MnTe2 [P-3m1] | DFT (LDA) | density of states within about 0.2 eV of the Fermi energy 0.781 states/eV per atom | average electron speed at the Fermi level 3.217 10⁵ m/s | degree of spin polarisation around EF -48.71 % | largest local spin magnetic moment μ_spin 2.406 μB; vs experimental value: MnTe2 (cubic, Pa-3): ordered moment 5 μB (for Mn, 4.2 K)